According to r2SCAN, V4W5 (C2/m) has a lightness (L*) of 80, a color coordinate a* of 2, a CIE 1976 b* coordinate of 1 and a C*ab of 2. At the r2SCAN level, Sr2RhPdZn (Imm2) shows a wavelength of the dip in R(λ) of 500 nm and a minimum reflectance of the dip of 44 %. According to r2SCAN, LaSnGe2 (P4/mmm) has a 5d orbital population per La atom (occupied states) of 2.4, a barycentre of the filled part of the La 5d band referenced to the Fermi energy of -3.23 eV, a 4f orbital population per La atom (occupied states) of 0.2, a barycentre of the filled part of the La 4f band referenced to the Fermi energy of -1.32 eV, a 5s orbital population per Sn atom (occupied states) of 1.4 and a barycentre of the filled part of the Sn 5s band referenced to the Fermi energy of -7.06 eV. At the r2SCAN level, La2RhCuAs2O2 (P-4m2) shows a 2p orbital population per O atom (occupied states) of 4.7 and a barycentre of the filled part of the O 2p band referenced to the Fermi energy of -4.07 eV. At the r2SCAN+rVV10 level, CdSnSbAs (I212121) shows an As 4p contribution to N(EF) in states per eV per As atom of 0.004. According to r2SCAN, YFe6Sn6 (P6/mmm) has a 400–700 nm absorption cross section per volume of a sphere in water in the small-particle limit of 11 μm²/μm³ and a 700–1350 nm absorption cross section per volume of a sphere in water in the small-particle limit of 4.3 μm²/μm³. At the r2SCAN level, SrCrTeO6 (P-31c) shows an electron effective mass m* of 45.00 m_0. At the r2SCAN level, ordered Rb0.8Na0.2H (R-3m) shows a formation enthalpy of -0.22 eV/atom. At the r2SCAN+rVV10 level, Na3SmSc2Te6 (C2/m) shows a formation enthalpy of -1.46 eV/atom. At the r2SCAN level, Y2Ga2Al3 (C2/m) shows an imaginary part of the interband dielectric function at 3 eV of 18 and an imaginary part of the interband dielectric function at 5 eV of 7.7. According to r2SCAN + SOC, NH4MnAs3S6 (R3) has a magnetocrystalline anisotropy coefficient of 0.0088 MJ/m³ and an E_MCA of 0.015 meV per magnetic atom. At the r2SCAN+rVV10 shifted to the HSE06 gap level, Sr2Sb2O2Te3 (C2/m) shows an index of refraction for b-polarized light (589 nm) of 3.99, a refractive index at 7° from [001] at a wavelength of 589 nm of 2.63 and a refractive index at 589 nm nearly normal to the bc plane of 5.23. At the r2SCAN+rVV10 level, KPbScCl6 (P-31c) shows a V/N of 30.0 A^3/atom. At the r2SCAN+U level, Sc2AlVO6 (R3) shows a nearest-neighbour Al–O distance of 1.88 Å, a nearest-neighbour V–O distance of 1.98 Å and a nearest-neighbour Sc–O distance of 2.04 Å. According to r2SCAN, WNiB2 (Pnma) has a W 5d contribution to N(EF) in states per eV per W atom of 0.43, a Ni 3d contribution to N(EF) in states per eV per Ni atom of 0.31 and a B 2p contribution to N(EF) in states per eV per B atom of 0.054. At the r2SCAN level, BaPdPtGa3 (Cmcm) shows a DOS(EF) (with SOC) of 0.44 per eV per atom.